Simulation summary

We ran r2SCAN+U on orthorhombic TmFeO₃ (space group Pnma, No. 62) and found that its E_f is -2.93 eV atom⁻¹.
When monoclinic ordered VI₁.₅Br₁.₅ (space group Pm, No. 6) is calculated with r2SCAN+U+rVV10, the theoretical direct band gap is 1.00 eV and the theoretical band gap in the presence of spin-orbit coupling is 0.86 eV.